First-principles data

With GGA-PBEsol, we obtain for V3B2 (P4/mbm) (+0.8% biaxial strain in the (001) plane) an index of refraction n for 589 nm light of 3.549 and an index of refraction n for 193 nm light of 1.401.
With r²SCAN, we obtain for Cd3PbS3Se (P4/mmm, #123) (remark: doubtful: two programs disagree under PBEsol) an index of refraction n for 589 nm light of 3.814 and an Im(ñ) at 589 nm of 0.611.
With r²SCAN, we obtain for Ta2O5 (Pnma, #62) (remark: doubtful: two programs disagree under PBEsol) an index of refraction n for 589 nm light of 2.230, an index of refraction n for 193 nm light of 2.093 and an Im(ñ) at 193 nm of 0.931. In the lab, Ta2O5 (phase not stated) shows a refractive index of 2.28 (at 400 nm).
Calculations on TiNbAl6 (Cmme) (at 8 GPa) with r²SCAN-L (remark: doubtful) yield an index of refraction n for 589 nm light of 4.424.